Computed values

According to DFT (LDA), GaN (wurtzite), Mg content 8.33% and Ti content 8.33% of cation sites ((0001) layer, +2% biaxial strain, one quasi-random Ga40Mg4Ti4N48 structure, lowest polarization-inversion path found with no constraint on the path, 48 formula units) (remark: not checked against measurements) has an activation barrier for ferroelectric switching of 92.1 meV per formula unit.
At the DD-r2SCAN level, Ga-site Na (Na_{Ga}) in monoclinic Ga2O3 (6-coordinate Ga site, mean Ga–O bond length 2.00 Å, spin-only moments 1 μB (charge -1) and 0 μB (charge -2)) (remark: the host also self-traps holes; such barriers missed their lab check, and real ones can be far lower) shows a Marcus barrier height for hole trapping at the defect with charge -2 of 0.15 eV.
According to HSE06 on r2SCAN geometries, a Zn atom (bonded to 4 O; 3.53 Å from the defect) at an O vacancy holding two H (charge 0; as two H on metals; the missing O was bonded to 2 In and 2 Zn; nearest metals Zn at 1.9 Å, In at 2.2 Å, In at 2.5 Å, Zn at 2.7 Å and Zn at 3.6 Å) in amorphous InZnO_x (In/Zn = 1/5) (remark: such values missed their lab check; a learned potential made the glass) has a C_Q (e²qQ/h) of ⁶⁷Zn of 12.3 MHz.
At the r2SCAN + defect scattering theory level, an Y vacancy neighboring interstitial C (V_{Y}–C_{i}) in hexagonal Al3Y [P63/mmc, hexagonal] (remark: not checked against measurements; probably only metastable against splitting into two defects; another form has nearly the same energy) shows an orientationally averaged specific residual resistivity (dilute limit) of 51.0 μΩ cm per at.%, a dilute-limit defect resistivity per at.% for current along a of 66.4 μΩ cm per at.% and a c-axis residual resistivity per atomic percent in the dilute limit of 20.1 μΩ cm per at.%.
At the r2SCAN+rVV10//rev-vdW-DF2 level, the reaction Co(Me-amd)2* + H* → Co(Me-amd)* + HMe-amd* on Co/Si-terminated CoSi2(110) (HMe-amd: N,N'-dimethylacetamidine, Me-amd: N,N'-dimethylacetamidinate) (remark: the same calculation in rev-vdW-DF2 missed its lab check; the saddle is only one stage's, and another may be higher; DFT didn't follow the whole path) shows a reaction barrier referenced to the separately adsorbed reactants of 1.28 eV.
According to binary-encounter-Bethe (BEB) theory on G0W0 levels//ωB97X-D3(BJ), gaseous PCl2(OiPr) (name: dichloro(isopropoxy)phosphine) (remark: not checked against measurements) has an electron-impact total ionization cross section (TICS) at 12 eV of 0.373 Å², an electron-impact total ionization cross section (TICS) at 15 eV of 2.38 Å², an electron-impact total ionization cross section (TICS) at 20 eV of 6.92 Å², an electron-impact total ionization cross section (TICS) at 30 eV of 13.5 Å², an electron-impact total ionization cross section (TICS) at 50 eV of 18.9 Å² and an electron-impact total ionization cross section (TICS) at 70 eV of 20.0 Å².
According to HSE06-D3(BJ)//r2SCAN+rVV10, the ligand transfer Cl* + Hacnac → acnac* + HCl (acnac = 4-iminopent-2-en-2-olate), which hands acnac to a top Cu atom (originally bonded to 3 Cl) on (110) CuCl (in-plane supercell area: 1.60 nm2) (remark: r2SCAN+rVV10 missed its lab check on barriers; no saddle was found; other bonds change too; the product has a lower form; the whole slab distorted, so it may not be the real surface) has a forward activation barrier starting from the adsorbed reactant of 2.71 eV.
According to DFT (r2SCAN), brittle cleavage parallel to the (100) crystallographic plane of tetragonal GeO2 [P42/mnm, tetragonal] (rutile form, two oxygen-terminated surfaces, layer spacing at the cut 0.50 Å before cleavage) has a normal traction T_n at rigid opening δ = 1.4 Å of 10.3 GPa, a normal traction T_n at rigid opening δ = 1.9 Å of 4.74 GPa, a normal traction T_n at rigid opening δ = 2.6 Å of 2.29 GPa and a normal traction T_n at rigid opening δ = 3.6 Å of 0.41 GPa.